Computed values

formula	symmetry	system	theory	remark	result
isolated Ne⁰–Tc⁰ atom pair	-	lowest-energy state found, zero impact parameter, as a function of c.m. collision energy	scalar-relativistic ωB97M-V	not checked against measurements	distance of closest approach r_0 at E = 1000 eV 0.4764 Å; distance of closest approach r_0 at E = 3000 eV 0.3113 Å
bare Ru(0001)	-	reaction [C2H5O]* + HfCp(NMe2)3 → NMe2* + [C2H5O]Hf(C5H5)(NMe2)2 (HfCp(NMe2)3 = (cyclopentadienyl)tris(dimethylamido)hafnium) at a full inhibitor layer of ethanol (bound by EtOH → C2H5O* + ½ H2; 5.7 per nm²), 1.57 nm² cell, gas at 10 Pa	transition-state theory on r2SCAN+rVV10	not checked against measurements; a lower path may exist; an inhibitor lifts off the surface, over an unknown barrier; from a constrained structure, not a true saddle; with estimated vibrations	log10 of the site-normalised net rate (s⁻¹) at 150 °C, parallel reactions not considered -18.1; log10 of the site-normalised net rate (s⁻¹) at 250 °C, parallel reactions not considered -16.0; log10 of the site-normalised net rate (s⁻¹) at 350 °C, parallel reactions not considered -14.5
EtSH adsorbed on amorphous SiO2 with 4.1 Si-CH3 per nm²	-	coverage 0.69 per nm², intact	r2SCAN+rVV10	one small patch, and a learned potential made the glass	slab deformation energy 0.01 eV; adsorbate contribution to the deformation energy 0.03 eV; interaction energy of the strained adsorbate and surface in the distortion/interaction analysis -0.55 eV; adsorption energy contribution from nonlocal vdW correlation -0.31 eV
InGaZnO4 in a low-density amorphous state at 5.53 g/cm³	-	Ga atom (neighbours O at 1.82, 1.83 and 1.87 Å; H at 1.62 Å; nearest metal Ga at 3.05 Å; 1.62 Å from the defect) at an O vacancy holding one H (charge -1; as H on metal; the missing O was bonded to 1 In, 1 Ga and 1 Zn; nearest metals Ga at 1.8 Å, Zn at 1.9 Å, In at 2.6 Å, Ga at 2.8 Å and Ga at 3.4 Å)	DFT (r2SCAN)	not checked against measurements; a learned potential made the glass; metals trap two of the electrons, and in HSE06 such forms are almost never as stable as charge +1; without the cell's charged background, about 0.2 eV higher per unit of positive charge; with the core hole its sign may differ	initial-state contribution to the Ga 1s binding energy shift from the average over Ga atoms in the defect-free film 0.96 eV; change in the atom's initial-state Ga 1s binding energy on introducing the defect 0.63 eV
gas-phase reaction AlMe2(NMe2) → AlHMe2 + MeN=CH2	-	-	transition-state theory on PBE0-D3(BJ)	not checked against measurements; the saddle lies below the separated products	log10 of the high-pressure-limit rate constant in s⁻¹ at 200 °C -4.5; log10 of the high-pressure-limit rate constant in s⁻¹ at 300 °C -1.4; log10 of the high-pressure-limit rate constant in s⁻¹ at 400 °C 0.9
amorphous HfO2 with 6.7 OH/nm²	-	reaction O-H* + AlMe2(OiPr) → O-AlMe(OiPr)* + CH4 (AlMe2(OiPr) = isopropoxodimethylaluminium), 1.19 nm² periodic slab, gas held at 10 Pa	transition-state theory on HSE06-D3(BJ)//r2SCAN+rVV10	r2SCAN+rVV10 missed its lab check on sticking probabilities; includes a rearrangement of the surface; one patch of a glass that a learned potential made; with estimated vibrations	log10 of the forward rate constant from the adsorbed state (s⁻¹) at 250 °C 3.5
Si(100)-(2×1), with one OH and one H on each dimer, and every OH on the same side of the row	-	N atom (in C6H19N3Sn; bonded to H, 2 C and Sn; donating an H bond to O) of reacted Sn(NMe2)4 (split into C6H19N3Sn (with H from the slab, on Si) and C2H6N (on Si)), coverage 0.85 per nm²	r2SCAN ΔSCF on r2SCAN+rVV10 geometries	not checked against measurements; other products may be lower	N 1s BE shift vs. N bonded to 2 C and Sn in Sn(NMe2)4(g) 0.94 eV; initial-state contribution to the N 1s core-level shift relative to N bonded to 2 C and Sn in gas-phase Sn(NMe2)4 2.07 eV; final-state (screening) part of the N 1s shift (relative to N bonded to 2 C and Sn in gaseous Sn(NMe2)4) -1.13 eV
fluorinated w-ZnO(10-10) (11.9 F/nm²)	-	ligand transfer F* + GaCl3 → Cl* + GaFCl2, which hands Cl to a top Zn atom (originally bonded to 4 F and 1 O), A = 1.34 nm² per surface cell	r2SCAN+rVV10	not checked against measurements; a surface atom is also pulled from its site; the surface is metastable, as it has a lower form	reaction energy from the separated reactants to the adsorbed products, before desorption -1.52 eV
amorphous Al2O3 with 7.2 OH per nm², carrying the product of Mo(C6H6)2 → Mo(C6H6)* + C6H6	-	H2 adsorbed, 1.11 nm² cell	optB88-vdW//r2SCAN+rVV10	not checked against measurements; one patch of a glass that a learned potential made; the precursor's own reaction is doubtful; the slab has a lower form	adsorption energy for molecular (undissociated) adsorption, negative if favourable -0.30 eV
clean Cu(111) single-crystal surface	-	ordered monolayer of the sulfonic acid C6H6O3S (R-SO3H → RSO3* + ½ H2, R = phenyl), packing density 3.64 molecules/nm², 1 per supercell	rev-vdW-DF2	this kind of calculation missed its lab check; such changes were mostly too negative	ΔWF upon coating -0.67 eV
4H-SiC	-	vacancy–H defect pair (V(Si)–H(i)), 4H polytype, charge -2, spin 1/2, on the quasi-cubic site of Si, about C1 symmetry, nucleus: C with 4 Si at 1.87 to 1.90 Å, 2.91 Å from the atom with the most spin	hybrid DFT (HSE06)	-	principal ¹³C hyperfine coupling constant of smallest magnitude 12.2 MHz; principal ¹³C hyperfine coupling constant of intermediate magnitude 12.3 MHz; principal ¹³C hyperfine coupling constant of largest magnitude 25.5 MHz; core-polarization contribution to the ¹³C isotropic hyperfine coupling constant -4.41 MHz
SiF4* → SiF3* + F* on Ir(211) already carrying 16.4 × 10¹⁴ Si adatoms/cm²	-	lateral cell area: 1.09 nm²	harmonic transition-state theory on rev-vdW-DF2	this method missed its lab check on clean surfaces' barriers; the layer is metastable	log10 of the reactive sticking coefficient at 300 °C -7.7
RuO4 on 2×1-reconstructed Si0.5Ge0.5(100) with both atoms of each dimer capped by one Cl	-	non-dissociative adsorption, θ = 0.82 nm⁻²	HSE06-D3//r2SCAN+rVV10	not checked against measurements; one random arrangement of the alloy; at best metastable, as a reacted form is lower in r2SCAN+rVV10; a bond of the surface opens	adsorption energy, negative when adsorption is favourable -2.65 eV
thermal ALD of molybdenum on Mo(110) with Mo(CH2CHCHCH2)3 as the precursor, followed by O3 and then H2	-	doses: 10 Pa for 2 s then 100 Pa for 10 s then 100 Pa for 10 s, with 5 s purges	a mean-field microkinetic model on rev-vdW-DF2 (worse than guessing on published processes)	this model missed its lab check; depends on steps whose barriers are unknown; the precursor already loosens a ligand as it lands; the model has no sink for the precursor's carbon, so any that stays limits growth; saturation is unsure, as dense layers rebuild the surface; rests on which adsorbates are assumed to crowd each other; the precursor may go on decomposing, so the real window may end far lower; the film may be impure	bottom of the ALD process temperature window, scan of 50–400 °C 350 °C
Ti2InC	P63/mmc	r2SCAN structure	r2SCAN + Boltzmann transport with a constant mean free path	not checked against measurements	transverse Lorentz-force magnetoresistance Δρ/ρ (mean over three axes, B × MFP = 100 T nm) 0.90 %; transverse Lorentz-force magnetoresistance Δρ/ρ (mean over three axes, B × MFP = 1000 T nm) 38 %; longitudinal orbital magnetoresistance Δρ/ρ at Bℓ = 100 T nm, averaged over three axes 0.12 %; longitudinal orbital magnetoresistance Δρ/ρ at Bℓ = 1000 T nm, averaged over three axes 2.2 %
the reaction Al(CH3)3Cl* + WCl5* → Al(CH3)2Cl* + W(CH3)Cl5* on W(110)	-	-	r2SCAN+rVV10//rev-vdW-DF2	the same calculation in rev-vdW-DF2 missed its lab check; a bond is so stretched that an adsorbate may be little more than its pieces; the path may not begin at the reactant's pose; only an estimate, as no saddle converged; the top lies below the separated reactants or products	E_act vs. separately adsorbed reactants 2.11 eV
Rh	Fm-3m, No. 225	substitutional-interstitial Al-C pair (Al on the Rh site), 4.27 Å pair in a 108-site cell, 1 host atom common to both first shells, C–Rh coordination number 6	PBEsol on rescaled r2SCAN geometries	not checked against measurements	pair binding energy (positive when binding is favorable) 0.042 eV
AlMe2Cl adsorbed on GaN(10-10), with one F on each top Ga and one H on each top N	-	coverage 1.01 per nm², intact	r2SCAN+rVV10	at best metastable, as a reacted form is lower in r2SCAN+rVV10	Q_Bader(adsorbate), net 0.09 e; vacuum-level change caused by the adsorbate 0.15 eV
β-Si3N4	-	Zr in an interstitial position, in the lowest-energy configuration along its migration path	DFT (PBEsol)	the supercell may bias an open shell's anisotropy; not checked against measurements	lowest principal value of the elastic dipole tensor for q = +2, E_F = E_VBM (positive = expansive) 4.7 eV; median eigenvalue of P_ij for q = +2 and E_F = E_v (positive = lattice expansion) 8.3 eV; maximum principal elastic dipole, charge +2, E_F − E_VBM = 0 (positive for expansion) 8.3 eV
gas-phase dissociative ionization e⁻ + SnH2(OMe2) → SnH2⁺ (as loosely held pieces) + Me2O + 2 e⁻	-	-	r2SCAN-D4//ωB97X-D3(BJ)	not checked against measurements	thermochemical onset at 0 K 8.50 eV
oxygen interstitial in a-Ga2O3	-	site that at defect charge 0 hosts a peroxo group, with two O–Ga bonds of 2.07 and 2.08 Å from one O and two of 1.92 and 1.96 Å from the other	DFT (r2SCAN)	a learned potential made the glass; not checked against measurements, and a related check on crystals missed; one site in one model	(0/2-) CTL above the VBM 1.10 eV
perovskite-phase SrTiO3 with Hf occupying 1 of the Ti sites in 4 formula units	-	(001) film, -3% epitaxial strain, P4 structure, pseudocubic cell with a ≤ b	DFT (PBEsol)	not checked against measurements; for one orientation of the dopants; the cell is polar, so this may be a frozen ferroelectric's response; omits the quantum motion that keeps real SrTiO3 non-polar; includes local shifts around the defects	polarization estimated from nominal ionic charges 13.7 μC/cm2